At the PBE level, a neutral C vacancy (3-fold site) in NbSiC2 [R3m] (28-atom cell) shows a density of states within about 0.4 eV of the Fermi level of 0.405 states/eV per atom.
According to rVV10, In substituting for Cu in Sn3CuO4 [P4mm] (1 in 4) has a density of states within about 0.4 eV of the Fermi level of 0.186 states/eV per atom.